First-principles data

Crystal	Case	Functional	Hirshfeld Nα − Nβ for the Br atom	Integrated spin density on each I atom (Hirshfeld partitioning)
gaseous SiFBrI2⁻	doublet, anion of: bromofluorodiiodosilane	ωB97X-D3(BJ)	0.07	0.27